KNaTa2O6 (space group Amm2), neutral O vacancy (2-fold site), 40-atom cell / HSE06 hybrid DFT (remark: doubtful: the moment doesn't fit the electron count, so bands are partly filled on this k-mesh) / theoretical largest gap near EF 2.731 eV / theoretical electronic gap between occupied and empty levels 0.000 eV / total spin magnetic moment of the cell 1.5 μ_B / maximum atom-resolved spin moment 0.077 μ_B
RuCoNiCu2Al5 (space group Amm2) / SevenNet-l3i5 (machine-learned potential) / enthalpy of formation -0.5 eV atom⁻¹
MgEr2 (space group I4/mmm), (001) surface, 13.2 Å film / DFT (PBEsol) / electron spin polarization in an energy window around EF -83.71 % / maximum atom-resolved spin moment 2.394 μ_B
AgSn4Sb5 (space group I4/mmm), point defect Ag_Sn^{×} (site 1 of 2), 50 atoms/cell / r2SCAN meta-GGA (remark: doubtful: the cells may differ in a second way, such as a distortion that only some of them made, so their differences needn't come from the stated change) / average outward displacement of the defect's nearest neighbors -0.141 Å / greatest distance moved by any host atom 0.551 Å
Ti5Se4 (space group I4/m), point defect S_Se, on 1 of 12 sublattice sites / DFT (PBEsol) / DOS within ~0.4 eV of EF 0.740 states/eV per atom
PdAuSn6Sb2 (100) (space group C2), film 17.4 angstroms in thickness / MGGAC / theoretical VBM–CBM gap 0.0 eV
RhIn2S4 (space group Imma), P substituting for S (next to 3 In and 1 Rh), 1 in 16 / HISS+SOC / DOS within ~0.4 eV of EF 0.225 states/eV per atom
FeAl5 (space group I4/mcm), point defect Hg_Al (2-fold site), on 1 of 40 sublattice sites / r2SCAN meta-GGA / substitutional energy 1.2 eV
V5RhPt4 (space group P4/mmm) / DFT-LDA / DOS within ~0.4 eV of EF 0.836 states/eV per atom
Be2ZnSe3 (space group Cc), (010) surface, 5.6 Å film / GW (G₀W₀@PBEsol) / theoretical VBM–CBM gap 3.9 eV
MoInO4 (010) (space group Cmmm), film 10.2 angstroms in thickness / vdW-DF-C09 / vacuum work function 4.6 eV
Heusler ScPd2Ga, point defect Pb_Ga, 12.5% Pb-doped / r2SCAN meta-GGA / unit-cell parameter a 6.377 Å / average of the 8 shortest interatomic distances from the doping site 2.886 Å / lattice volume change on a per-atom basis 1.934 %
CrHfCN (space group P4/mmm), point defect Pb_Hf, on 1 of 8 sublattice sites / r2SCAN meta-GGA / unit-cell parameter a 3.183 Å / cell length c 4.377 Å / average of the 6 shortest interatomic distances from the doping site 2.289 Å / lattice volume change on a per-atom basis 1.684 %
Cs2PdS2 (space group Cmc21) / HSE06 hybrid DFT / theoretical minimum direct energy gap 2.525 eV
Ir3Rh (111) (space group Pm-3m), film 4.4 angstroms in thickness / DFT-LDA / vacuum work function 5.6 eV
Chevrel-phase Mo3Se4, point defect B_Se (3-fold site), on 1 of 16 sublattice sites / HSE06 hybrid DFT (remark: doubtful: the result may have an error that comes from the set-up or the analysis) / theoretical largest gap near EF 0.353 eV [measured: undoped Mo3Se4 (Chevrel phase, R-3): band gap 0 eV (a metal, no gap)]